Within rev-vdW-DF2, the surface reaction SiFN(CH₃)₂(a) → N(CH₃)₂(a) + SiF(a) over Si-terminated PtSi(011) (axes b < a < c) is found to have a N-Si distance in the transition state (breaking bond) of 2.45 Å, a magnitude of the transition state's imaginary frequency (rigid slab) of 135 cm-1, a net Bader charge on the adsorbate in the transition state of -0.09 e and a zero-point correction to the forward barrier of -0.05 eV.
Within rev-vdW-DF2, the reaction SiClN(C(CH3)(NCH(CH3)2))(CH(CH3)2)* → iPr-amd* + SiCl* on Co/Si-terminated CoSi(100) (iPr-amd: N,N'-diisopropylacetamidinate) is found to have a N-Si distance in the transition state (breaking bond) of 2.40 Å, a magnitude of the transition state's imaginary frequency (rigid slab) of 94 cm-1, a net Bader charge on the adsorbate in the transition state of -0.37 e and a zero-point correction to the forward barrier of 0.01 eV.
SiH₂N(CH₃)₂* → N(CH₃)₂* + SiH₂* on Si-terminated CoSi₂(111) was studied in rev-vdW-DF2, where its N-Si distance in the transition state (breaking bond) equals 2.92 Å, its magnitude of the transition state's imaginary frequency (rigid slab) equals 112 cm-1, its net Bader charge on the adsorbate in the transition state equals -0.46 e and its zero-point correction to the forward barrier equals -0.07 eV.
Within rev-vdW-DF2, SiHN(CH₃)₂* dissociation into N(CH₃)₂* and SiH* on Mo(321) (remark: further bonds break past the saddle) is found to have a N-Si distance in the transition state (breaking bond) of 2.44 Å, a magnitude of the transition state's imaginary frequency (rigid slab) of 210 cm-1, a net Bader charge on the adsorbate in the transition state of -0.74 e and a zero-point correction to the forward barrier of -0.04 eV.